DFT results

| formula | case | theory | remark | result |
|---|---|---|---|---|
| SnO2 (P42/mnm) with As on 2.08% of the Sn sites (5.7×10²⁰ cm⁻³) | periodic array of neutral dopants, at the undoped r2SCAN lattice, no spin-orbit coupling | TASK on r²SCAN geometries | the same calculation in HSE06 missed its lab check | m*_opt ∥ c (undoped host, rigid bands, same n) 0.317 m₀; optical effective mass perpendicular to the c axis (undoped host, rigid bands, same electron concentration) 0.383 m₀ |
| hexagonal ZnO (P63mc) with P substituting for 2.78% of the Zn atoms (1.2×10²¹ cm⁻³) | supercell with periodic neutral dopants, lattice constants from r2SCAN for the undoped host, m site, no spin-orbit | LAK on r²SCAN geometries | the same calculation in HSE06 missed its lab check; another form is close in energy, and other methods may prefer it | m*_opt ∥ c (undoped host, rigid bands, same n) 0.458 m₀; optical effective mass perpendicular to the c axis (undoped host, rigid bands, same electron concentration) 0.475 m₀ |
| 2H-MoSe2 (P63/mmc) with Sb on 2.08% of the Se sites (6.7×10²⁰ cm⁻³) | bulk layered crystal, periodic array of neutral dopants, at the undoped r2SCAN+rVV10 lattice, no spin-orbit coupling | HSE06 on r²SCAN+rVV10 geometries | this method missed its lab check | Drude optical mass parallel to c for the rigid valence bands of the undoped host with the same number of holes 1.23 m₀; Drude optical mass transverse to c for the rigid valence bands of the undoped host with the same number of holes 0.806 m₀ |
| P6_3mc InN with a substitutional Sn_In concentration of 8.9×10²⁰ cm⁻³ (2.78% of In sites) | neutral dopants arranged periodically, fixed undoped r2SCAN cell, without spin-orbit interaction | LAK on r²SCAN geometries | the same calculation in HSE06 missed its lab check | m*_opt ∥ c (undoped host, rigid bands, same n) 0.391 m₀; optical effective mass perpendicular to the c axis (undoped host, rigid bands, same electron concentration) 0.425 m₀ |